Simulation summary

rVV10 run on WMoS2Te2 [P-6m2, No. 187], +1.6% biaxial strain in (0001), no Poisson relaxation finished: min. optical phonon freq. at Γ (imag. as negative) = 24.76 cm⁻¹
DFT (PBEsol) run on LiAu2 [P-3m1, No. 164] finished: min. optical phonon freq. at Γ (imag. as negative) = 36.41 cm⁻¹
GFN1-xTB (tight binding) run on HfTi3Se8 [I-42m] (remark: doubtful) finished: min. optical phonon freq. at Γ (imag. as negative) = 66.35 cm⁻¹
DFT-LDA run on ZrTiS2Se2 [P3m1, No. 156] finished: min. optical phonon freq. at Γ (imag. as negative) = 31.24 cm⁻¹
PET-OMat-S (machine-learned potential) run on W2MoSi6 [C222, No. 21], biaxial ε_∥ = -2.4%, (010) plane finished: min. optical phonon freq. at Γ (imag. as negative) = 145.3 cm⁻¹
DFT-LDA run on wurtzite AlN, biaxial ε_∥ = -1.6%, (0001) plane finished: min. optical phonon freq. at Γ (imag. as negative) = 231.1 cm⁻¹
DFT (PBE) run on PbSnSTe [R3m, No. 160], under an applied pressure of 1 GPa finished: min. optical phonon freq. at Γ (imag. as negative) = 19.02 cm⁻¹
DFT (PBEsol) run on NiSi2 [Fm-3m, No. 225] finished: min. optical phonon freq. at Γ (imag. as negative) = 310.5 cm⁻¹
DFT (PBEsol) run on cubic BaZrO3 [Pm-3m], +1.2% uniaxial strain along [111] finished: min. optical phonon freq. at Γ (imag. as negative) = 91.12 cm⁻¹
DFT (PBEsol) run on AgCuAl2Se4 [I-4] finished: min. optical phonon freq. at Γ (imag. as negative) = 39.79 cm⁻¹
AM05 run on LaLuN2 [P4/mmm, No. 123] finished: min. optical phonon freq. at Γ (imag. as negative) = -381.9 cm⁻¹
PBE+D3(BJ) run on β-GaSe [P63/mmc], -0.8% biaxial strain in the (0001) plane finished: min. optical phonon freq. at Γ (imag. as negative) = 19.44 cm⁻¹
PET-MAD-S 1.6 (machine-learned potential) run on PbSnTe2 [P4/mmm], +1.5% uniaxial strain along [100] finished: min. optical phonon freq. at Γ (imag. as negative) = -50.37 cm⁻¹
MACE-MPA-0 (machine-learned potential) run on RuCoInAl [P4mm] finished: min. optical phonon freq. at Γ (imag. as negative) = 132.5 cm⁻¹
PET-OMAD-S (machine-learned potential) run on ScAl2B5P8 [Cm, No. 8] finished: min. optical phonon freq. at Γ (imag. as negative) = 116.0 cm⁻¹
PET-OMat-S (machine-learned potential) run on SnSi5C6 [P3m1], at 1.5 GPa finished: min. optical phonon freq. at Γ (imag. as negative) = 88.34 cm⁻¹
EAM (force field) run on hunchunite (Au2Pb), biaxial ε_∥ = +1.2%, (110) plane finished: min. optical phonon freq. at Γ (imag. as negative) = 43.73 cm⁻¹
DFT (PBEsol) run on Cu2GaAlO4 [P-3m1, No. 164] finished: min. optical phonon freq. at Γ (imag. as negative) = 61.22 cm⁻¹, direction-averaged optical dielectric constant = 5.787, orientationally averaged refractive index in the long-wavelength limit = 2.406, birefringence Δn (n_e − n_o) = -0.319
SevenNet-l3i5 (machine-learned potential) run on CoAl3 [Pm-3m], -1.2% uniaxial strain along [111] finished: min. optical phonon freq. at Γ (imag. as negative) = 138.3 cm⁻¹
PET-OMat-S (machine-learned potential) run on CuPt-ordered In0.5Ga0.5Sb, -2% axial strain in the [11-20] direction finished: min. optical phonon freq. at Γ (imag. as negative) = 30.35 cm⁻¹
PET-OMat-S (machine-learned potential) run on FeCo2Pt [Fm-3m, No. 225] finished: min. optical phonon freq. at Γ (imag. as negative) = 159.6 cm⁻¹
rev-vdW-DF2 run on BN [P-6m2, No. 187] finished: min. optical phonon freq. at Γ (imag. as negative) = 52.37 cm⁻¹
PET-OMAD-S (machine-learned potential) run on Sc3GaAl2N6 [Cm, No. 8] finished: min. optical phonon freq. at Γ (imag. as negative) = 123.9 cm⁻¹
MACE-MPA-0+D3(BJ) (machine-learned potential) run on In3Ga5TeSe7 [Cm, No. 8] finished: min. optical phonon freq. at Γ (imag. as negative) = 19.96 cm⁻¹